Calculated properties

| formula | space group | case | functional | remark | result |
|---|---|---|---|---|---|
| wurtzite gallium nitride | - | Fᵢ–Hᵢ pair, overall spin moment 0 μB when the defect charge is +2, 1 μB when it is +1 | DFT-r2SCAN | the same atoms are lower as another defect; it has rearranged away from the named sites; one vibration describes it poorly; such values missed their lab check | effective phonon energy ħΩ in charge state +2, along the +2/+1 configuration coordinate 45 meV; effective phonon energy ħΩ in charge state +1, along the +2/+1 configuration coordinate 32 meV |
| amorphous Ga-Zn-O with Ga:Zn = 2:1 | - | O atom (bonded to 3 Ga; 2.84 Å from the defect) at an O vacancy (charge 0; the missing O was bonded to 2 Ga and 1 Zn; nearest metals Ga at 1.5 Å, Ga at 1.6 Å, Zn at 3.3 Å, Ga at 3.3 Å and Ga at 3.5 Å) | LAK on r²SCAN geometries | such values missed their lab check; a learned potential made the glass | C_Q (e²qQ/h) of ¹⁷O 4.50 MHz |
| copper | Fm-3m, cubic | complex of two cobalt atoms replacing two copper atoms, periodic simulation cell of 108 sites | DFT-r2SCAN | not checked against measurements; a lower filling of the d orbitals may be missing; only an order of magnitude, with no vibrational entropy | log10 of the equilibrium association constant K = [XY]/([X][Y]) in dilute solution at 100 °C (pair and free-solute concentrations per host atom) 1.3; log10 of the equilibrium association constant K = [XY]/([X][Y]) in dilute solution at 400 °C (pair and free-solute concentrations per host atom) 1.1 |
| In-Ga-Zn oxide (amorphous, 1:4:1 metal atomic ratio) | - | In atom (with a share of the trapped electrons; neighbours O at 2.17, 2.19, 2.29 and 2.32 Å; nearest metal Zn at 2.57 Å; 4.3 Å from the defect) at interstitial H (charge -1; as a hydroxyl; nearest metals Zn at 2.3 Å, Ga at 2.3 Å, In at 2.5 Å, Ga at 2.8 Å and Ga at 3.0 Å) | DFT-r2SCAN | not checked against measurements; a learned potential made the glass; metals trap two of the electrons, and in HSE06 such forms are almost never as stable as charge +1; without the cell's charged background, about 0.2 eV higher per unit of positive charge; with the core hole its sign may differ | In 1s binding energy shift without final-state effects, relative to the In average in the defect-free film -0.12 eV; ΔE_B(In 1s, initial state) with respect to the same site in the defect-free cell -0.79 eV |
| anatase TiO₂(001) with 7.0 O nm⁻² substituted by S, starting from the clean surface | - | reaction O(surface) + H2S(g) → S(surface) + H2O(g), cell area 1.28 nm² | r²SCAN+rVV10 | not checked against measurements; the starting surface has a lower form | average ΔE of reaction over the coverage range from 5.5 per nm² to the present coverage 0.34 eV |
| HCOOH on Ir(211) at an initial Cp coverage of 1.6 nm⁻² | - | A = 1.82 nm² | RPBE//rev-vdW-DF2 | the same calculation in rev-vdW-DF2 missed its lab check on clean surfaces; the clean surface's cell may differ in width | coverage-induced change in adsorption energy from the clean surface (positive if weaker) 0.15 eV |
| aqueous-phase oxidation of SiH(OH)-Si at its Si-Si bond (edge site, H-passivated Si10 cluster, (100) model) by H₂O₂ with F⁻ | - | 1 mol dm⁻³ preassociated etchant, 3 further water molecules treated explicitly, oxidation in more than one elementary step | ωB97M-V/C-PCM//B3LYP-D4 | this method missed its lab check; the change with temperature is unreliable | log10(k_Eyring/s⁻¹) per bond at 80 °C with 1 mol/L pre-associated etchant 2.5 |
| amorphous In-Zn-O with In:Zn = 2:1 | - | O atom (bonded to 3 In; 2.41 Å from the defect) at interstitial H (charge +1; as a hydroxyl; nearest metals In at 2.6 Å, In at 2.6 Å, In at 2.9 Å, In at 3.4 Å and In at 3.5 Å) | LAK on r²SCAN geometries | such values missed their lab check; a learned potential made the glass; the sign means little, as η is near 1 | C_Q (e²qQ/h) of ¹⁷O 4.12 MHz |
| CHNH₂(ads) → NH₂(ads) + CH(ads) on mixed-terminated (Al/Ru) RuAl(110) | - | - | RPBE//rev-vdW-DF2 | - | activation energy (E_a) relative to the adsorbed reactant state 0.44 eV |
| alpha-alumina | R-3c, rhombohedral | Zn_{Al}–V_{O} pair, charge +2, spin 1/2, about C1 symmetry, nucleus: Zn with 5 O at 1.90 to 2.01 Å, part of the defect, 2.0 Å from the atom with the most spin | DFT-HSE06 | the isotropic part lacks core polarization | a_iso(⁶⁷Zn) -108 MHz; ⁶⁷Zn anisotropic hyperfine constant b (A∥ = a + 2b) -19.3 MHz |
| Si₀.₅Ge₀.₅(100) with OH and H coadsorbed at the Si and Ge sites, respectively, of every dimer, on alternate sides of the row | - | O atom (in CO; bonded to C) of reacted CO (inserted into a surface Ge-Si bond), adsorption density 0.82 nm⁻² | HSE06 ΔSCF on r²SCAN+rVV10 geometries | not checked against measurements; one random arrangement of the alloy; other products may be lower; less sure, as electrons probably drifted into a level that the hole pulls down | O 1s binding energy shift relative to O bonded to C in gas-phase CO -7.16 eV |
| perovskite NaTaO3 | - | (111) film at 0% biaxial strain, space group P21/c | r²SCAN+rVV10 | not checked against measurements; functionals give different space groups | mean distance between sodium and its coordinating neighbours 2.514 angstrom; minimum Na bond distance d_min 2.362 angstrom; ECoN(Na) 7.7; maximum Na displacement from the ideal position 0.16 angstrom; mean distance between tantalum and its coordinating neighbours 1.978 angstrom; minimum Ta bond distance d_min 1.976 angstrom |
| an O vacancy with 2 N in place of 2 O beside it near the interface of amorphous SiO2 on amorphous InGaZnO4 (model 2) | - | 1.3 Å into the amorphous InGaZnO4 from interface 2 | HISS | one site in one model; a metastable level in HSE06; a nearby site is lower; a lower state of another sort isn't counted; the defect moves or rebonds away from this site; includes a wider rearrangement of the stack; an unsure charge correction; a broken-symmetry spin state; the same calculation in HSE06 missed its lab check | Fermi level above the amorphous InGaZnO₄ VBM at which charge states +5 and +4 have equal formation energy 2.52 eV; Fermi level above the amorphous InGaZnO₄ VBM at which charge states +4 and +3 have equal formation energy 2.34 eV |
| CdF2(111) | - | reaction CdBr2* → Cd vacancy + CdBr2(g) at a top Cd atom (originally bonded to 7 F), 1.50 nm² cell | HSE06-D3(BJ)//r²SCAN+rVV10 | not checked against measurements | energy to desorb the etch product 4.21 eV |
| amorphous Ga-Zn oxide (Ga:Zn = 1:1) | - | O atom (bonded to 1 Ga and 2 Zn; 3.03 Å from the defect) at interstitial H (charge -1; as H on metal; nearest metals Zn at 1.6 Å, Zn at 1.8 Å, Ga at 3.1 Å, Ga at 3.2 Å and Zn at 3.3 Å) | LAK on r²SCAN geometries | such values missed their lab check; a learned potential made the glass; usually not the lowest form at this charge | C_Q (e²qQ/h) of ¹⁷O 5.00 MHz |
| reaction Rh(cod)(Cp)* → Rh(Cp)* + cod* on Rh(111) precovered with 1.3 (Cp) per nm² | - | 1.57 nm² cell, cod: 1,5-cyclooctadiene | harmonic transition-state theory on rev-vdW-DF2 | this method missed its lab check on clean surfaces' barriers; DFT didn't follow the whole path; may be too fast, as any rise to the separated fragments isn't counted | base-10 logarithm of the forward reaction rate constant in s⁻¹ at 200 °C -2.9; base-10 logarithm of the forward reaction rate constant in s⁻¹ at 300 °C 0.0; base-10 logarithm of the forward reaction rate constant in s⁻¹ at 400 °C 2.1; common logarithm of the reaction probability per surface collision from the gas phase at 300 °C, layer blocking not included -7.4 |
| amorphous SiO2 between TiN(001) electrodes with 1.7 more O per nm² | - | added O atom (bonded to 6 Ti at 2.15 to 2.27 Å; 4.2 Å into the electrode from the electrode's outer plane) at O on N's site (4.2 Å into the electrode from the electrode's outer plane) in a stack | DFT-r2SCAN | one small model of the interface | O Bader charge (ground state) -1.46 e |
| zirconium disilicide | Cmcm, orthorhombic | Y diffusing by the vacancy mechanism, replacing Zr, paired with a vacancy on the Zr sublattice, axis lengths c < a < b, element-rich limits from the pure elements or spontaneous vacancy formation, ignoring other compounds | optB86b-vdW on r²SCAN geometries | the same calculation in r2SCAN missed its lab check; diffusion in real samples may be far faster | E_a for diffusion, equilibrium c_v, Zr-rich 8.61 eV; E_a for diffusion, equilibrium c_v, Si-rich 6.60 eV |
| amorphous In-Ga-Zn oxide (In:Ga:Zn = 1:1:2) | - | O atom (bonded to 2 In and 1 Ga at 1.85 to 2.11 Å), defect-free, quenched sample 7 | LAK on r²SCAN geometries | such values missed their lab check; a learned potential made the glass | C_Q (e²qQ/h) of ¹⁷O 4.84 MHz |
| diffusion of the pair of substitutional S and a vacancy on Ni sites in bulk fluorite NiSi2 | - | - | DFT-r2SCAN | not checked against measurements; the defect's lowest form includes an antisite, and might come apart; a path might leave an antisite behind | activation energy for migration 2.65 eV |
| m-hafnium oxide | - | Fe_{Hf} | DFT-r2SCAN | - | unpaired electron number in the q = +1 state 3; unpaired electron number in the q = 0 state 4; unpaired electron number in the q = -1 state 5; unpaired electron number in the q = -2 state 4; unpaired electron number in the q = -3 state 3 |
| HfSiO4 | I41/amd | Si on Hf's site next to Si on Hf's site, charge +1, spin 1/2, about C1 symmetry, nucleus: Si with 4 O at 1.59 to 1.68 Å, part of the defect, 3.97 Å from the atom with the most spin | DD-PBE0 on HSE06 geometries | the isotropic part lacks core polarization | Fermi-contact hyperfine coupling a for silicon-29 0.02 MHz; axial spin-dipolar term b of the ²⁹Si A-tensor (A∥ = a_iso + 2b) -0.22 MHz |
| hydroxylated wurtzite ZnO(0001), with 5.6 bridging OH per nm² | - | surface Zn atom (bonded to 3 O, and to O of the adsorbate; 1.2 Å below the adsorbate-free surface's top heavy atom) beside the adsorbed product of the step O-H* + AlMe2(OiPr) → O-AlMe(OiPr)* + CH4, coverage 0.92 per nm² | PBEsol ΔSCF on r²SCAN+rVV10 geometries | its lab check passed, but had no case like this; the slab has an unscreened polarization field; the slab's own field lowers the top's lines by roughly 0.2 eV against the substrate's; the product may have lower forms | ΔE_B(Zn 2p3/2) relative to the substrate line 0.37 eV |
| HZO | Pc, monoclinic | S_{O}, polar orthorhombic phase, Hf and Zr in alternate (001) planes, charge +3, spin 1/2, on the O site with 2 Hf and 1 Zr at a mean 2.11 Å, about C1 symmetry, nucleus: Zr with 7 O at 1.97 to 2.37 Å, 4.38 Å from the atom with the most spin | DD-PBE0 on HSE06 geometries | this charge is never the stable one; the isotropic part lacks core polarization | axial hyperfine parameter b of ⁹¹Zr (defined by A∥ = a + 2b) -4.78 MHz |
| TiN(111)/amorphous HfO₂/TiN(111) with an excess of 5.2 O atoms nm⁻² | - | Hf atom (bonded to 6 O at 2.08 to 2.22 Å; 2.9 Å into the amorphous HfO2 from the electrode's outer plane) in a stack | LAK ΔSCF on r²SCAN geometries | atoms' shifts narrowly missed their lab check; one small model of the interface; the stack has a lower, rebuilt form; a final state screened by an electron from the metal, up to 1 eV under the poorly screened one; the oxide's binding energies are probably too high | Hf 4f core-level shift relative to the free HfF₄ molecule (solid BE from E_F, molecular BE from E_vac) -8.07 eV |
| thermal ALD of ScSi on Sc/Si-terminated ScSi(010) (axes c < a < b) from Sc(MeCp)3, then SiH3Cl | - | doses: 10 Pa for 2 s then 100 Pa for 10 s, with 5 s purges | a mean-field microkinetic model on rev-vdW-DF2 (worse than guessing on published processes) | this model missed its lab check; the model has no silicide that is richer in Si; growth from the precursor alone may be false; the precursor already loosens a ligand as it lands; the model has no sink for the precursor's carbon, so any that stays limits growth; no growth of ScSi, with solid SiC favoured; that may be false, as this functional puts deposition too far uphill | net growth per cycle (GPC) of Sc at 200 °C 0.00 atoms/nm²; net growth per cycle (GPC) of Sc at 300 °C 0.00 atoms/nm²; net growth per cycle (GPC) of Sc at 400 °C 0.00 atoms/nm² |
| low-cristobalite SiO₂(101) (single-silanol coverage: 4.9 nm⁻²) | - | band of the O-H stretch of weakly hydrogen-bonded OH bonded to Si (the higher in wavenumber of 2 such; one mode per cell) at the reacting site after the step O-SiMe3* + ZnEt2 → O-ZnEt* + SiMe3Et (earlier: SiMe3(NMe2) binds at O-H and loses NMe2 as HNMe2), simulation cell of 1.6 nm² | r²SCAN+rVV10 | not checked against measurements; the product may have lower forms | IR intensity per cell with the field normal to the surface 87 km/mol |
| clean Ti(0001) | - | C atom (in C2H5S; bonded to 3 H and C) of reacted EtSH (split into C2H5S (on Ti) and H (on Ti)), adsorption density 0.84 nm⁻² | r²SCAN ΔSCF on r²SCAN+rVV10 geometries | its lab check passed, but had no case like this; other products may be lower | C 1s core-level binding energy relative to E_F (calibrated against one experimental peak) 285.26 eV |
| S-modified Mo(100) (5.1 S nm⁻² added to the bare surface) | - | recoil ejection of Mo from the surface, kick along the outward normal to Mo, 9 Mo-Mo and 2 Mo-S bonds to the surface, 1.06 Å below the highest atom, 0.79 nm² cell at 0 K | r²SCAN molecular dynamics | this method missed its lab check on differences between elements' cohesive energies; from the kinematics of one elastic head-on hit from behind, so not a sputtering threshold | lowest helium ion kinetic energy that can impart the threshold recoil 48.0 eV; lowest neon ion kinetic energy that can impart the threshold recoil 12.9 eV; lowest argon ion kinetic energy that can impart the threshold recoil 8.89 eV; lowest krypton ion kinetic energy that can impart the threshold recoil 7.42 eV; lowest xenon ion kinetic energy that can impart the threshold recoil 7.57 eV; threshold electron energy for knock-on ejection 258 keV |
| the gas-phase ligand exchange Mo(CH2CHCH2)Cp(CO)2 + SiH3N(CH3)2 → Mo(N(CH3)2)Cp(CO)2 + SiH3CH2CHCH2 | - | - | r²SCAN-D4//ωB97X-D3(BJ) | not checked against measurements; a lower saddle may exist | 298 K activation enthalpy for the singlet channel measured from the separated-reactant asymptote 185.6 kJ/mol |
| wurtzite aluminum nitride | - | Zn_{Al}–Hᵢ pair, charge +1, spin 1/2, about Cs symmetry, nucleus: Al with 4 N at 1.86 to 1.94 Å, 1.94 Å from the atom with the most spin | DFT-HSE06 | the isotropic part lacks core polarization | isotropic ²⁷Al HFCC -21.0 MHz; ²⁷Al anisotropic hyperfine constant b (A∥ = a + 2b) 1.22 MHz |
| vapor-phase oxidative addition (OA) step IrH(PF₃)₃ + SiH₂Cl₂ → IrH(SiH₂Cl)Cl(PF₃)₃ | - | - | transition-state theory with Eckart tunneling on PW6B95-D3(BJ)//ωB97X-D3(BJ) | the same calculation in ωB97M-V missed its lab check on rates; may be far slower at low pressure | log10 rate constant (cm3 molecule-1 s-1, 100 °C, high-P limit) -19.3; log10 rate constant (cm3 molecule-1 s-1, 200 °C, high-P limit) -18.7; log10 rate constant (cm3 molecule-1 s-1, 300 °C, high-P limit) -18.3; log10 rate constant (cm3 molecule-1 s-1, 400 °C, high-P limit) -18.0 |